At the r2SCAN+rVV10 level, monoclinic C5RuSe5 [C2/c, No. 15] (under 4 GPa) shows a calculated band gap of 0.9 eV. According to PBEsol, Ba2UCuS6 [Fm-3m] (remark: without LO-TO splitting) has a highest-frequency Γ mode without LO–TO splitting of 410 cm-1.